Simulation summary

1. Cs2Ge4O7 [P-3m1]: r²SCAN average Bader volume of Cs 32.7 Å³, average Bader volume of Ge 15.6 Å³, average Bader volume of O 16.3 Å³
2. La4PtPSe2 [P2/m]: r2SCAN+rVV10 average Bader volume of La 22.7 Å³, average Bader volume of Pt 34.4 Å³, average Bader volume of P 32.1 Å³, average Bader volume of Se 33.4 Å³
3. ordered Hf0.5Zr0.5Pd2Al [P-6m2]: r²SCAN average Bader volume of Hf 14.0 Å³, average Bader volume of Zr 14.0 Å³, average Bader volume of Pd 22.7 Å³, average Bader volume of Al 8.3 Å³
4. Ca3Cu9Ga2 [Immm]: r²SCAN average Bader volume of Ca 14.5 Å³, average Bader volume of Cu 17.7 Å³, average Bader volume of Ga 18.5 Å³
5. NaMg2NpO6 [R3]: r²SCAN average Bader volume of Na 7.8 Å³, average Bader volume of Mg 4.8 Å³, average Bader volume of Np 13.4 Å³, average Bader volume of O 15.1 Å³
6. Sr2NiAsN [P4/mmm]: r²SCAN average Bader volume of Sr 18.5 Å³, average Bader volume of Ni 17.8 Å³, average Bader volume of As 35.8 Å³, average Bader volume of N 14.5 Å³
7. L21 GdAu2In: r²SCAN average Bader volume of Gd 16.4 Å³, average Bader volume of Au 24.8 Å³, average Bader volume of In 19.6 Å³
8. Ca3Zn8In3 [Immm]: r²SCAN average Bader volume of Ca 14.5 Å³, average Bader volume of Zn 20.3 Å³, average Bader volume of In 26.0 Å³
9. C17H15CdNO6 [C2/c]: r2SCAN+rVV10 average Bader volume of N 12.7 Å³, average Bader volume of H 6.3 Å³, average Bader volume of Cd 14.8 Å³, average Bader volume of C 9.3 Å³, average Bader volume of O 15.4 Å³
10. CsRhIrSb2 [I-4m2]: r2SCAN+rVV10 average Bader volume of Cs 35.2 Å³, average Bader volume of Rh 19.8 Å³, average Bader volume of Ir 23.4 Å³, average Bader volume of Sb 29.0 Å³
11. C15H12N2O2 [P2_1]: r2SCAN+rVV10 average Bader volume of C 9.9 Å³, average Bader volume of H 6.4 Å³, average Bader volume of O 16.0 Å³, average Bader volume of N 12.7 Å³
12. La3NiRh8 [R-3m]: r²SCAN average Bader volume of La 19.7 Å³, average Bader volume of Ni 14.2 Å³, average Bader volume of Rh 17.5 Å³